a film of CoAl(110) on Zr-terminated CaZrO3(010) was studied in r2SCAN+rVV10 (remark: this method failed a lab check: a work of adhesion's change between two substrates), where its work of separation equals 1.42 J/m², its work of adhesion (at most twice the metal's surface energy) equals 1.42 J/m² and its contact angle equals 118 degrees.
Within r2SCAN with HSE06 band edges, a Pd3B contact on diamond(110) (remark: this method failed its lab check) is found to have an electron barrier of 4.18 eV and a hole barrier of 1.12 eV.